CdAu2SiSe2S2 in C2 / r2SCAN+rVV10 / modulus of rigidity (G): 13 GPa / Young modulus: 36 GPa